SnGeSi4O12 in C2; PBE; volume 14.2 A^3/atom
GeMoSi in Pmn2₁; PBE; volume 15.1 A^3/atom